HSE06 run on orthorhombic MgGa2SiN4 in Pmm2 finished: calculated lowest direct band-gap energy E_dir = 2.956 eV
MACE-MPA-0+D3(BJ) (machine-learned potential) run on tetragonal AgInGeS4 in I-4 finished: elastic stiffness c44 = 20.80 GPa, Poisson's ratio (Voigt–Reuss–Hill average) = 0.345, speed of sound (longitudinal, polycrystalline) = 3.463 km/s, transverse acoustic velocity vT in polycrystalline form = 1.683 km/s, elastic-constant Debye temperature TD = 195.5 K